Calculated properties

DFT-HSE06 run on Mo5Ta3 in I4/mmm (remark: doubtful: it includes the strain energy of another functional's geometry) finished: formation energy from the elements = -0.2 eV/atom
r²SCAN+SOC run on ordered Ta0.5Nb0.5Mo in P4/mmm finished: formation energy from the elements = -0.2 eV/atom
DFT-r2SCAN run on Bi6S2Se4Te3 in P-1 (remark: doubtful: it includes the strain energy of another functional's geometry) finished: formation energy from the elements = -0.3 eV/atom
optB86b-vdW run on AgAl5Cu2NiRu in Cm (remark: doubtful: it includes the strain energy of another functional's geometry) finished: formation energy from the elements = -0.3 eV/atom
DFT-HSE06 run on AlCo3Hf3In2Ir3 in Imm2 finished: formation energy from the elements = -0.8 eV/atom
MACE-MPA-0 (machine-learned potential) run on Co3In8Ir in P422 finished: formation energy from the elements = -0.1 eV/atom
mBEEF run on NiAs-type niobium(II) sulfide (remark: doubtful: it includes the strain energy of another functional's geometry) finished: formation energy from the elements = -0.9 eV/atom
DFT-r2SCAN run on thortveitite (scandium pyrosilicate) finished: formation energy from the elements = -3.5 eV/atom
DFT (LDA) run on B8VW3 in P6/mmm (remark: doubtful: it includes the strain energy of another functional's geometry) finished: formation energy from the elements = -0.3 eV/atom
PET-OMat-S+D3(BJ) (machine-learned potential) run on Cu2HfSe3 in P21/m finished: formation energy from the elements = -0.7 eV/atom
SevenNet-l3i5+D3(BJ) (machine-learned potential) run on β-Y2NCl3 in C2/m finished: formation energy from the elements = -2.3 eV/atom
vdW-DF2 run on Au8Hf3Sc3 in Amm2 (remark: doubtful: it includes the strain energy of another functional's geometry) finished: formation energy from the elements = -0.5 eV/atom
MACE-MPA-0 (machine-learned potential) run on BrIK in C2/m finished: formation energy from the elements = -1.3 eV/atom
GAM run on Ba2Cu4Zn5 in C2/m (remark: doubtful: it includes the strain energy of another functional's geometry) finished: formation energy from the elements = 0.2 eV/atom
DFT-HSE06 run on Cd5SSe3Te in R3m finished: formation energy from the elements = -0.7 eV/atom
SevenNet-0 (machine-learned potential) run on Al3Cu8 in C2/m finished: formation energy from the elements = -0.2 eV/atom
DFT-HSE06 run on LiNbO2 in R3m finished: formation energy from the elements = -2.5 eV/atom
AM05 run on MoNbZr in Imma finished: formation energy from the elements = -0.1 eV/atom
DFT-PBEsol run on Fe7PdPt6 in P4/mmm finished: formation energy from the elements = -0.2 eV/atom
DFT-HSE06 run on Nb4Sn2V in R-3m (remark: doubtful: it includes the strain energy of another functional's geometry) finished: formation energy from the elements = -0.2 eV/atom
DFT-PBEsol run on Cu5NiSn2 in Pmm2 finished: formation energy from the elements = -0.1 eV/atom
optB88-vdW run on Sc2N in P63mc (remark: doubtful: it includes the strain energy of another functional's geometry) finished: formation energy from the elements = -1.6 eV/atom
r²SCAN+SOC run on AgF6Pt in P-31c (remark: doubtful: it includes the strain energy of another functional's geometry) finished: formation energy from the elements = -1.5 eV/atom
DFT (LDA) run on S2Se2SnZr in C2/m, isolated sheet, 1 layer (remark: doubtful: it includes the strain energy of another functional's geometry) finished: formation energy from the elements = -0.9 eV/atom